Simulation summary

When CsNaCdS2 (I-4m2) is calculated with DFT (PBEsol), the elastic Debye temperature is 193.8 K.
When monoclinic Sr₂CdO₂Br₂ (C2/m) is calculated with DFT (PBEsol), the elastic Debye temperature is 215.4 K.